DFT results

* hexagonal SiC (space group P63mc), 6H polytype, [0001] uniaxial tension, all other stress components zero: DFT-PBEsol (remark: not checked against measurements) engineering tensile strain at the peak stress 15 %
* F-terminated m-HfO2(-111) (18.3 F nm⁻²), reaction Hf(SCH3)* + F* + CH3SH(g) → Hf(SCH3)2* + HF(g) at a top Hf atom (originally bonded to 6 F; already out on the surface, 6.3 Å from its lattice site), rebuilt surface structure, A_cell = 1.31 nm²: rev-vdW-DF2//r²SCAN+rVV10 (remark: not checked against measurements; includes a rearrangement of the surface; the surface has many rebuilt forms, and lower ones may exist; the surface is metastable, as it has a lower form) reaction energy of the ligand's uptake -0.11 eV
* a free-standing (110) film of 6 cation layers cut from non-polar orthorhombic (Pbcn) ZrO2, indexed on a 5.0 × 5.6 × 5.2 Å cell, bare, held to its symmetry: r²SCAN+rVV10 (remark: not checked against measurements) energy of the crystal that it was cut from relative to the bulk monoclinic (P21/c) phase 142.5 meV per cation
* (101) surface of α-cristobalite SiO2 with 4.9 Q³ silanols/nm², band of the Hf-Cl stretch of Cl bonded to Hf (2 modes per cell) at the reacting site after the step O-HfCl3* + H2O2 → O-HfCl2(OOH)* + HCl (earlier: HfCl4 binds at O-H and loses Cl as HCl), supercell cross-section 1.6 nm²: DFT-PBEsol (remark: the product may have lower forms) mean length of the stretching bonds 2.366 Å
* added Sn atom in a-SiOCN (11% H), q = +2 e, Fermi level in mid-gap, arithmetic mean over the global-minimum sites of the cells: DD-PBE0 on r²SCAN geometries (remark: not checked against measurements; the glass is a bond-switching model) solution energy (against a free Sn atom) -0.06 eV
* gaseous Mg(NEtMe)2⁺, doublet, cation of: bis(ethylmethylamido)magnesium: ωB97X-D3(BJ) zero-point energy 5.966 eV
* N in place of O at the 180° domain wall on (010) in polar orthorhombic (Pca21) ZrO2, with the tetragonal pattern kept and the polar layers in register, charge -1, defect at (0.25, 0.25, 0.25) of the non-polar parent's cell, 4-fold O site, one defect per 54 Å² of wall: LDA on r²SCAN+rVV10 geometries (remark: not checked against measurements; uncorrected for its images' field, which can attract the wall) binding energy to the wall (positive if they attract) -0.001 eV, size of its energy difference between the two domains 0.002 eV
* O-precovered Ru(0001) (5.9 O per nm²) with adsorbed Ru(CO)4, cell cross-section 1.02 nm^2: RPBE//rev-vdW-DF2 (remark: the same calculation in rev-vdW-DF2 missed its lab check on clean surfaces) adsorption energy (negative if bound) -1.25 eV